First-principles data

Ge<sub>5</sub>Si<sub>4</sub>C [Imm2], under biaxial strain of +3% in the (001) plane, other dimensions fixed / r2SCAN / mean nearest-neighbour distance 2.335 angstrom / smallest first-neighbour distance of germanium 2.246 angstrom / maximum first-shell bond length around germanium 2.444 angstrom
infinite-layer SrCuO<sub>2</sub> [P4/mmm] / PBEsol / volume per atom 13 Å³/atom
BaMn<sub>2</sub>F<sub>6</sub> [P-31m] / MACE-MPA-0 (machine-learned potential) / C44 27.05 GPa / VRH Poisson's ratio 0.344 / polycrystalline longitudinal sound velocity 4.645 km s⁻¹ / polycrystalline shear wave velocity 2.267 km s⁻¹ / Debye temperature from elastic constants 291.0 K
V<sub>2</sub>MoS<sub>4</sub>Se<sub>2</sub> [P-6m2] / r²SCAN+rVV10 / volume per atom 19 Å³/atom
CuSe [I4/m], lattice parameters set to AuSe values / SCAN / N(E) within ~0.2 eV of E<sub>F</sub> 0.446 states/eV per atom
WRuCoAl9 [R3] / PET-OMat-S (machine-learned potential) / C44 74.95 GPa / VRH Poisson's ratio 0.345 / polycrystalline longitudinal sound velocity 5.945 km s⁻¹ / polycrystalline shear wave velocity 2.892 km s⁻¹ / Debye temperature from elastic constants 394.7 K
TaMoNiAl [F-43m] / PET-OMat-S (machine-learned potential) / bulk modulus B 184 GPa
ordered YCo<sub>4</sub>Si<sub>0.5</sub>Ge<sub>0.5</sub> [Immm] / MVS / calculated band gap E<sub>g</sub> 0.0 eV
ordered Nb<sub>2</sub>WSi<sub>1.5</sub>Ge<sub>0.5</sub> [Cm] / r2SCAN / N(E) within ~0.4 eV of E<sub>F</sub> 0.550 states/eV per atom / ΔE vs. Amm2 order 1.139 meV/atom
SrBa<sub>2</sub>PbTe<sub>4</sub> [P2/m] / r2SCAN / formation energy -1.7 eV/atom
Sr<sub>2</sub>UZnO<sub>6</sub> [Fm-3m] / PBEsol0 / calculated minimum direct energy gap 4.365 eV
Fe<sub>5</sub>Pt<sub>4</sub>Ni [P4/mmm], ε_[001] = -0.75%, uniaxial / PET-OMat-S (machine-learned potential) / volume per atom 13 Å³/atom